DFT results

Formula  Symmetry  System  Method  Remark  Result  experiment
B2 ScAg  Pm-3m, cubic  -  r2SCAN meta-GGA  -  density of states N(E) averaged over approximately EF ± 0.2 eV 0.708 states/eV per atom; average band velocity magnitude at EF 5.266 10⁵ m/s; direction-averaged ωp 5.389 eV; product of resistivity and electron mean free path, averaged over directions 9.852 10⁻¹⁶ Ω m²  -
intermetallic W2IrPt  Pmm2, orthorhombic  -  r2SCAN meta-GGA  -  density of states N(E) averaged over approximately EF ± 0.2 eV 0.449 states/eV per atom; average band velocity magnitude at EF 5.835 10⁵ m/s; Hill shear modulus 191.6 GPa; Hill-averaged Young's modulus 484.2 GPa; direction-averaged ωp 5.504 eV; product of resistivity and electron mean free path, averaged over directions 10.41 10⁻¹⁶ Ω m²  -
Ti3HfCN3  P4mm  -  r2SCAN meta-GGA  -  density of states N(E) averaged over approximately EF ± 0.2 eV 0.340 states/eV per atom  -
nickel carbide  P6322, hexagonal  -  DFT-LDA  -  density of states N(E) averaged over approximately EF ± 0.2 eV 0.642 states/eV per atom  -
intermetallic Ta3Ru2Al  P4/mmm, tetragonal  -  r2SCAN meta-GGA  -  density of states N(E) averaged over approximately EF ± 0.2 eV 0.587 states/eV per atom; Hill shear modulus 91.24 GPa; Hill-averaged Young's modulus 237.9 GPa; c11 420.8 GPa; c12 105.1 GPa; c13 130.2 GPa  -
rhombohedral Sb  R-3m  at 1 GPa  DFT (PBEsol)  doubtful  density of states N(E) averaged over approximately EF ± 0.2 eV 0.103 states/eV per atom  -
WMoC (tungsten molybdenum carbide)  P3m1, trigonal  -  revPBE  -  density of states N(E) averaged over approximately EF ± 0.2 eV 0.502 states/eV per atom; average band velocity magnitude at EF 6.151 10⁵ m/s; direction-averaged ωp 6.512 eV; Drude ħω_p (ab-plane component) 5.991 eV; c-axis Drude plasma frequency 7.445 eV; product of resistivity and electron mean free path, averaged over directions 7.994 10⁻¹⁶ Ω m²  -
osmium  P63/mmc, hexagonal  -  DFT-LDA  -  density of states N(E) averaged over approximately EF ± 0.2 eV 0.568 states/eV per atom; average band velocity magnitude at EF 8.089 10⁵ m/s  -
rock-salt TiC  Fm-3m  at 9 GPa  DFT-LDA  -  density of states N(E) averaged over approximately EF ± 0.2 eV 0.143 states/eV per atom  -
CrB-type nickel monoboride  -  -0.8% biaxial strain in the (100) plane  DFT (PBEsol)  -  density of states N(E) averaged over approximately EF ± 0.2 eV 0.285 states/eV per atom; average band velocity magnitude at EF 4.463 10⁵ m/s; direction-averaged ωp 4.854 eV; product of resistivity and electron mean free path, averaged over directions 11.18 10⁻¹⁶ Ω m²; E_strained − E_unstrained 1.197 meV per atom; half-trace of the in-plane stress tensor (compression negative) -3.276 GPa  -
rock salt scandium antimonide  -  -  DFT (PBEsol)  -  density of states N(E) averaged over approximately EF ± 0.2 eV 0.183 states/eV per atom; average band velocity magnitude at EF 6.911 10⁵ m/s; Hill shear modulus 38.62 GPa; Hill-averaged Young's modulus 98.40 GPa; c11 170.9 GPa; c12 23.35 GPa  -
fluorite-type titanium dihydride  -  -  DFT (PBE)  -  density of states N(E) averaged over approximately EF ± 0.2 eV 0.584 states/eV per atom; average band velocity magnitude at EF 1.896 10⁵ m/s  -
intermetallic TiTaAl2  P4/mmm, tetragonal  -  DFT (PBEsol)  -  density of states N(E) averaged over approximately EF ± 0.2 eV 0.666 states/eV per atom; average band velocity magnitude at EF 4.103 10⁵ m/s; Hill shear modulus 73.43 GPa; Hill-averaged Young's modulus 187.9 GPa; c11 287.4 GPa; c12 52.40 GPa  -
AuCu3-type ScIn3  -  -  DFT-LDA  doubtful  density of states N(E) averaged over approximately EF ± 0.2 eV 0.503 states/eV per atom; average band velocity magnitude at EF 5.748 10⁵ m/s  -
rutile-type ruthenium oxide  -  +3% biaxial strain in the (001) plane, other dimensions held  DFT (PBE)  -  density of states N(E) averaged over approximately EF ± 0.2 eV 0.667 states/eV per atom; E_strained − E_unstrained 29.38 meV per atom; half-trace of the in-plane stress tensor (compression negative) 13.46 GPa  -
intermetallic Ti2Cd  I4/mmm, tetragonal  on the lattice of Ti2Pd  DFT (PBE)  -  density of states N(E) averaged over approximately EF ± 0.2 eV 0.950 states/eV per atom; average band velocity magnitude at EF 2.836 10⁵ m/s  -
Ti2HfCN2  I4/mmm, tetragonal  -  DFT (PBEsol)  -  density of states N(E) averaged over approximately EF ± 0.2 eV 0.363 states/eV per atom; Hill shear modulus 197.0 GPa; Hill-averaged Young's modulus 476.5 GPa; c11 501.5 GPa; c12 171.0 GPa; c13 119.8 GPa  -
intermetallic MoAg  P4/nmm, tetragonal  on the lattice of ZrAg  DFT (PBEsol)  -  density of states N(E) averaged over approximately EF ± 0.2 eV 0.987 states/eV per atom; average band velocity magnitude at EF 3.615 10⁵ m/s; direction-averaged ωp 4.766 eV; Drude ħω_p (ab-plane component) 4.870 eV; c-axis Drude plasma frequency 4.550 eV; product of resistivity and electron mean free path, averaged over directions 9.958 10⁻¹⁶ Ω m²  -
TiRuAgCu  I-4m2  -  DFT (PBE)  doubtful  density of states N(E) averaged over approximately EF ± 0.2 eV 0.412 states/eV per atom  -
B2 ZrRu  Pm-3m  -  DFT (PBEsol)  -  density of states N(E) averaged over approximately EF ± 0.2 eV 0.307 states/eV per atom; average band velocity magnitude at EF 6.948 10⁵ m/s; Hill shear modulus 84.89 GPa; Hill-averaged Young's modulus 223.0 GPa; c11 356.7 GPa; c12 120.1 GPa  -
NbTi3N4 (niobium titanium nitride)  P4/mmm, tetragonal  -  DFT (PBEsol)  -  density of states N(E) averaged over approximately EF ± 0.2 eV 0.406 states/eV per atom; Hill shear modulus 185.2 GPa; Hill-averaged Young's modulus 463.1 GPa; c11 536.8 GPa; c12 265.9 GPa; c13 123.0 GPa  -
NiAs-type PtSn  -  -  PBEsol+SOC  -  density of states N(E) averaged over approximately EF ± 0.2 eV 0.373 states/eV per atom; average band velocity magnitude at EF 9.414 10⁵ m/s  -
fcc calcium  -  -  r2SCAN meta-GGA  -  density of states N(E) averaged over approximately EF ± 0.2 eV 1.196 states/eV per atom; average band velocity magnitude at EF 4.627 10⁵ m/s; direction-averaged ωp 4.645 eV; product of resistivity and electron mean free path, averaged over directions 12.69 10⁻¹⁶ Ω m²  -
NbRh  P63/mmc  -  DFT (PBEsol)  -  density of states N(E) averaged over approximately EF ± 0.2 eV 0.778 states/eV per atom; average band velocity magnitude at EF 4.274 10⁵ m/s; direction-averaged ωp 5.521 eV; Drude ħω_p (ab-plane component) 5.400 eV; c-axis Drude plasma frequency 5.753 eV; product of resistivity and electron mean free path, averaged over directions 8.471 10⁻¹⁶ Ω m²  -
cubic Laves phase LuAl2  Fd-3m  -  PBE+SOC  -  density of states N(E) averaged over approximately EF ± 0.2 eV 0.581 states/eV per atom  -
vanadium  Im-3m, cubic  +1.5% biaxial strain in the (110) plane  DFT (PBE)  -  density of states N(E) averaged over approximately EF ± 0.2 eV 1.810 states/eV per atom; average band velocity magnitude at EF 3.829 10⁵ m/s; direction-averaged ωp 7.978 eV; product of resistivity and electron mean free path, averaged over directions 3.544 10⁻¹⁶ Ω m²; E_strained − E_unstrained 3.009 meV per atom; half-trace of the in-plane stress tensor (compression negative) 2.244 GPa  unstrained V (Im-3m): plasma energy = 5.2 eV
Ti3CN2  I4/mmm, tetragonal  -  rev-vdW-DF2  -  density of states N(E) averaged over approximately EF ± 0.2 eV 0.358 states/eV per atom  -
PtTe (platinum telluride)  P63/mmc, hexagonal  on the lattice of ZrTe  vdW-DF-cx  doubtful  density of states N(E) averaged over approximately EF ± 0.2 eV 0.782 states/eV per atom; average band velocity magnitude at EF 4.865 10⁵ m/s  -
ZrHf3C4 (zirconium hafnium carbide)  Pmmm, orthorhombic  on the lattice of ZrTa3C4  r2SCAN meta-GGA  -  density of states N(E) averaged over approximately EF ± 0.2 eV 0.118 states/eV per atom  -
C54-titanium disilicide  -  -2% biaxial strain in the (001) plane  PW91  -  density of states N(E) averaged over approximately EF ± 0.2 eV 0.364 states/eV per atom  -
L12 Pt3Sn  Pm-3m, cubic  at 12 GPa  optB88-vdW  -  density of states N(E) averaged over approximately EF ± 0.2 eV 0.313 states/eV per atom; average band velocity magnitude at EF 3.100 10⁵ m/s  -
CsCl-type MgPd  -  +2% biaxial strain in the (001) plane  MS2  -  density of states N(E) averaged over approximately EF ± 0.2 eV 0.323 states/eV per atom; half-trace of the in-plane stress tensor (compression negative) 0.205 GPa  -